First-principles data

PET-OMat-S (machine-learned potential) run on Ag2CuSiS4 in I-4, antimony atom occupying a silicon lattice site (SbSi), 1 in 4 finished: substitution energy = 1.53 eV
MS-PBEl run on In4BiTe3 in I4/mmm, iodine atom occupying a tellurium lattice site (ITe) (site 1 of 2), 1 in 12 (remark: doubtful: it includes the strain energy of another functional's geometry) finished: substitution energy = 0.25 eV
PET-OMAD-S (machine-learned potential) run on antiperovskite copper palladium nitride, carbon atom occupying a nitrogen lattice site (CN), 1 in 8 finished: substitution energy = 0.77 eV
N12 run on Ca4BiTe2Br in I4/mmm, selenium atom occupying a tellurium lattice site (SeTe), 1 in 10 (remark: doubtful: it includes the strain energy of another functional's geometry) finished: substitution energy = -0.60 eV